Simulation summary

ordered Sn₁.₅Si₀.₅GeC in P3m1, No. 156 was studied in DFT (LDA) (remark: doubtful: it includes the strain energy of another functional's geometry), where its energy of mixing from Sn3SiGe4 and Sn3SiC4 in the P3m1 structure equals 70.56 meV/atom.